First-principles data

Crystal & Space group & Case & Theory & Remark & Result \\
\hline
ZrAl3 (zirconium trialuminide) & #139 & D023 structure, in shear on (010) along [100], other stresses relaxed & DFT-PBEsol & - & true shear stress (at 1.4% shear strain) 1.52 GPa; true shear stress (at 3.5% shear strain) 3.77 GPa; true shear stress (at 7% shear strain) 7.35 GPa; true shear stress (at 10.5% shear strain) 10.5 GPa; true shear stress (at 14% shear strain) 13.1 GPa; true shear stress (at 17.5% shear strain) 15.1 GPa \\
Mo3Si (trimolybdenum silicide) & #223 & Cr3Si-type structure, in shear on (011) along [100], other stresses relaxed & DFT-r2SCAN & - & true shear stress (at 21% shear strain) 21.4 GPa; true shear stress (at 24.5% shear strain) 23.1 GPa \\
GaAs (gallium arsenide) & #216 & ordered alloy with Bi on 1 of 8 As sites, neutral Ga8As7Bi cell of symmetry F-43m, in shear on (111) along [11-2], other stresses relaxed & DFT-r2SCAN & - & true shear stress (at 1.4% shear strain) 0.49 GPa; true shear stress (at 3.5% shear strain) 1.18 GPa; true shear stress (at 7% shear strain) 2.21 GPa; true shear stress (at 10.5% shear strain) 3.09 GPa; true shear stress (at 14% shear strain) 3.82 GPa; true shear stress (at 17.5% shear strain) 4.40 GPa \\
ZnSe (zinc selenide) & #216 & in shear on (111) along [1-10], other stresses relaxed & RPBE & - & true shear stress (at 21% shear strain) 3.56 GPa; true shear stress (at 24.5% shear strain) 3.91 GPa; true shear stress (at 28% shear strain) 4.20 GPa; true shear stress (at 31.5% shear strain) 4.42 GPa; true shear stress (at 35% shear strain) 4.57 GPa; true shear stress (at 38.5% shear strain) 4.63 GPa \\
NaCl & Fm-3m & in shear on (111) along [11-2], other stresses relaxed & RPBE & past the first instability in r2SCAN & true shear stress (at 26.2% shear strain) 2.70 GPa; true shear stress (at 27.1% shear strain) 2.74 GPa; true shear stress (at 28% shear strain) 2.77 GPa; true shear stress (at 28.9% shear strain) 2.81 GPa; true shear stress (at 29.8% shear strain) 2.84 GPa; true shear stress (at 30.6% shear strain) 2.87 GPa \\
ZrO2 (zirconia) & #29 & polar orthorhombic structure, axes b < c < a, in shear on (110) along [001], other stresses relaxed & DFT-PBEsol & past the peak, where the crystal may have given way & true shear stress (at 9.2% shear strain) 5.81 GPa \\
MoP (molybdenum phosphide) & #187 & WC-type structure, in shear on (0001) along [2-1-10], other stresses relaxed & RPBE & past the first instability in r2SCAN & true shear stress (at 24.5% shear strain) 25.0 GPa; true shear stress (at 28% shear strain) 25.2 GPa; true shear stress (at 31.5% shear strain) 24.5 GPa \\
Ni2Al3 & #164 & D513 structure, in shear on (10-11) along [-12-10], other stresses relaxed & RPBE & the indices depend on the axes' setting, which may be turned 180° about c from the usual one & true shear stress (at 21% shear strain) 13.4 GPa; true shear stress (at 24.5% shear strain) 14.2 GPa; true shear stress (at 26.2% shear strain) 14.2 GPa; true shear stress (at 28% shear strain) 14.2 GPa; true shear stress (at 31.5% shear strain) 12.7 GPa \\
BN (boron nitride) & #194 & layered hexagonal structure, in shear on (0001) along [2-1-10], other stresses relaxed & r2SCAN+rVV10 & - & true shear stress (at 1.4% shear strain) 0.09 GPa; true shear stress (at 3.5% shear strain) 0.21 GPa; true shear stress (at 7% shear strain) 0.35 GPa; true shear stress (at 8.8% shear strain) 0.40 GPa; true shear stress (at 10.5% shear strain) 0.41 GPa; true shear stress (at 12.2% shear strain) 0.40 GPa \\
CoFe (equiatomic iron-cobalt) & #221 & in shear on (110) along [1-11], other stresses relaxed & RPBE & - & true shear stress (at 1.4% shear strain) 0.93 GPa; true shear stress (at 3.5% shear strain) 2.37 GPa; true shear stress (at 7% shear strain) 4.59 GPa; true shear stress (at 10.5% shear strain) 6.48 GPa; true shear stress (at 14% shear strain) 7.87 GPa; true shear stress (at 17.5% shear strain) 8.47 GPa \\
CoSi2 (cobalt disilicide) & #225 & fluorite-type structure, under a constant hydrostatic tension of 2 GPa, in shear on (001) along [110], other stresses relaxed, stress and strain counted from the hydrostatic state & DFT-r2SCAN & - & true shear stress (at 1.4% shear strain) 1.39 GPa; true shear stress (at 3.5% shear strain) 3.50 GPa; true shear stress (at 7% shear strain) 6.78 GPa; true shear stress (at 10.5% shear strain) 9.28 GPa \\
Ni2Si (dinickel silicide) & #62 & Co2Si-type structure, axes b < a < c, in shear on (010) along [001], other stresses relaxed & DFT-r2SCAN & - & true shear stress (at 1.4% shear strain) 0.93 GPa; true shear stress (at 3.5% shear strain) 2.28 GPa; true shear stress (at 7% shear strain) 4.40 GPa; true shear stress (at 10.5% shear strain) 5.69 GPa; true shear stress (at 14% shear strain) 6.25 GPa; true shear stress (at 17.5% shear strain) 6.39 GPa \\
Sb2Te3 (antimony telluride) & #166 & tetradymite structure, in shear on (0001) along [2-1-10], other stresses relaxed & r2SCAN+rVV10 & - & true shear stress (at 1.4% shear strain) 0.23 GPa; true shear stress (at 2.4% shear strain) 0.39 GPa; true shear stress (at 3% shear strain) 0.44 GPa; true shear stress (at 3.5% shear strain) 0.50 GPa; true shear stress (at 4.4% shear strain) 0.55 GPa; true shear stress (at 5.2% shear strain) 0.57 GPa \\